Relaxed structures from a DFT study of Si2H6 adsorbed on a free monolayer of WS2

They can include metastable forms and reference structures, such as a clean host or a free molecule. Learned potentials proposed many of the starting structures, and made any amorphous part.

A slab (H6S32Si2W16), relaxed in r2SCAN+rVV10 with the first atom held:
56
Lattice="12.6823 0 0 -6.3411 10.9832 0 0 0 24" pbc="T T F"
S 1.585 0.915 5
S 4.757 0.915 4.999
S 7.928 0.915 5
S 11.098 0.916 5.002
S 0 3.66 4.999
S 3.171 3.661 4.998
S 6.342 3.661 4.999
S 9.512 3.66 5
S -1.585 6.407 5
S 1.585 6.407 4.998
S 4.757 6.406 4.998
S 7.927 6.407 5
S -3.171 9.153 5
S 0.001 9.153 5
S 3.171 9.153 4.999
S 6.341 9.153 5
W 0.002 1.831 6.564
W 3.172 1.831 6.561
W 6.341 1.831 6.561
W 9.511 1.831 6.564
W -1.585 4.577 6.561
W 1.586 4.577 6.56
W 4.757 4.576 6.561
W 7.927 4.576 6.562
W -3.17 7.322 6.562
W 0.001 7.322 6.561
W 3.171 7.321 6.559
W 6.342 7.322 6.561
W -4.756 10.068 6.563
W -1.585 10.068 6.562
W 1.586 10.068 6.562
W 4.756 10.066 6.563
S 1.588 0.915 8.124
S 4.756 0.916 8.124
S 7.924 0.916 8.124
S 11.098 0.915 8.124
S 0.001 3.664 8.123
S 3.171 3.661 8.123
S 6.341 3.661 8.124
S 9.513 3.662 8.126
S -1.584 6.407 8.124
S 1.587 6.407 8.123
S 4.756 6.406 8.123
S 7.927 6.407 8.125
S 3.171 9.149 8.122
S -3.17 9.153 8.125
S 0.001 9.153 8.125
S 6.341 9.151 8.125
H 0.02 2.064 10.735
H 3.138 10.699 10.775
H -6.124 10.687 11.176
H 9.303 2.059 11.312
Si -0.401 0.971 11.647
Si 9.945 0.777 11.704
H 0.12 1.274 13.005
H 9.498 0.421 13.076

A slab (H6S32Si2W16), relaxed in r2SCAN+rVV10 with the first atom held:
56
Lattice="12.6823 0 0 -6.3411 10.9832 0 0 0 24" pbc="T T F"
S 1.585 0.915 5
S 4.754 0.914 4.994
S 7.925 0.913 4.993
S 11.097 0.914 4.994
S -0.002 3.658 4.996
S 3.17 3.659 4.996
S 6.34 3.66 4.995
S 9.511 3.66 4.994
S -1.587 6.405 4.995
S 1.584 6.405 4.994
S 4.755 6.405 4.995
S 7.925 6.405 4.996
S -3.173 9.151 4.996
S -0.002 9.15 4.994
S 3.169 9.15 4.993
S 6.341 9.151 4.995
W -0.002 1.829 6.56
W 3.171 1.83 6.56
W 6.341 1.829 6.555
W 9.51 1.829 6.555
W -1.587 4.575 6.558
W 1.584 4.575 6.557
W 4.755 4.575 6.558
W 7.925 4.575 6.557
W -3.172 7.321 6.558
W -0.001 7.32 6.557
W 3.169 7.32 6.557
W 6.34 7.321 6.558
W -4.757 10.066 6.559
W -1.587 10.066 6.556
W 1.584 10.066 6.555
W 4.755 10.066 6.556
S 1.585 0.914 8.121
S 4.758 0.912 8.118
S 7.925 0.913 8.118
S 11.092 0.912 8.117
S -0.001 3.662 8.121
S 3.169 3.662 8.12
S 6.34 3.659 8.12
S 9.511 3.658 8.12
S -1.586 6.405 8.12
S 1.584 6.405 8.119
S 4.754 6.405 8.12
S 7.925 6.405 8.12
S -3.171 9.152 8.121
S -0.001 9.151 8.118
S 3.169 9.151 8.118
S 6.339 9.151 8.121
H 3.542 1.769 10.713
H -0.28 1.875 10.684
H -5.662 10.733 11.309
Si 0.561 1.181 11.692
Si 2.671 2.18 11.844
H 2.542 3.66 11.828
H -0.126 1.264 13.007
H 3.328 1.775 13.113
